DFT results

Task: estimate the r²SCAN shifted to the HSE06 gap result for Li4YPu3S8 in R-3m.
Answer: optical absorption edge at 10 μm⁻¹ (direct transitions only) 2.69 eV

Q: What does r²SCAN shifted to the HSE06 gap give for CsPuF3 in C2/m?
A: The optical absorption edge at 10 μm⁻¹ (direct transitions only) is 1.25 eV.

Task: estimate the r²SCAN+rVV10 shifted to the HSE06 gap result for C12H16N2 in P21/c.
Answer: optical absorption edge at 10 μm⁻¹ (direct transitions only) 8.28 eV

Q: What does r²SCAN+rVV10 shifted to the HSE06 gap give for C49H26 in P1?
A: The optical absorption edge at 10 μm⁻¹ (direct transitions only) is 3.02 eV and the coefficient of direct absorption for 589 nm light is 1.0 per μm.

Task: estimate the r²SCAN shifted to the HSE06 gap result for KBS3 in P21/c.
Answer: optical absorption edge at 10 μm⁻¹ (direct transitions only) 4.70 eV and photovoltaic efficiency limit of a 0.5 μm film from direct optical transitions 0.7 %

Q: What does r²SCAN shifted to the HSE06 gap + SOC give for LaBiOSe2 in P4/nmm?
A: The optical absorption edge at 10 μm⁻¹ (direct transitions only) is 1.01 eV.

Task: estimate the r²SCAN+rVV10 shifted to the HSE06 gap result for C5H5N5O5 in C2/c.
Answer: optical absorption edge at 10 μm⁻¹ (direct transitions only) 3.27 eV

Task: estimate the r²SCAN+rVV10 shifted to the HSE06 gap result for Ba2GeSe2S2 in P21/m.
Answer: optical absorption edge at 10 μm⁻¹ (direct transitions only) 3.51 eV

Q: What does r²SCAN+U shifted to the HSE06 gap give for BiFeCr2O8 in C2/m?
A: The optical absorption edge at 10 μm⁻¹ (direct transitions only) is 2.18 eV.

Task: estimate the r²SCAN+rVV10 shifted to the HSE06 gap result for ZrIBr in P21/m.
Answer: optical absorption edge at 10 μm⁻¹ (direct transitions only) 1.25 eV

Q: What does r²SCAN+rVV10 shifted to the HSE06 gap give for GeAsSe in C2/m?
A: The optical absorption edge at 10 μm⁻¹ (direct transitions only) is 2.32 eV.

Q: What does r²SCAN+U shifted to the HSE06 gap give for TlAg2NiF8 in P2/m?
A: The optical absorption edge at 10 μm⁻¹ (direct transitions only) is 0.76 eV and the coefficient of direct absorption for 589 nm light is 1.5 per μm.

Task: estimate the r²SCAN+U shifted to the HSE06 gap result for brownmillerite Sr2Mn2O5 in Ima2.
Answer: optical absorption edge at 10 μm⁻¹ (direct transitions only) 2.89 eV

Q: What does r²SCAN+U shifted to the HSE06 gap give for MnFe(PO4)2 in Pmn21?
A: The optical absorption edge at 10 μm⁻¹ (direct transitions only) is 3.24 eV.

Q: What does r²SCAN+rVV10 shifted to the HSE06 gap give for Bi2Sn3Se6 in R-3m?
A: The optical absorption edge at 10 μm⁻¹ (direct transitions only) is 1.24 eV.

Q: What does r²SCAN+rVV10 shifted to the HSE06 gap give for Rb2InP in Amm2?
A: The optical absorption edge at 10 μm⁻¹ (direct transitions only) is 1.14 eV.